First-principles data

Calculations on Pb4CrBi3O13 (#160) with PBE+U yield an enthalpy of formation of -1.54 eV atom⁻¹.
With EAM (force field), we obtain for CoCu2Al (#160) a minimum optical phonon frequency ω_min at the Γ point (imaginary modes negative) of 60.38 cm-1.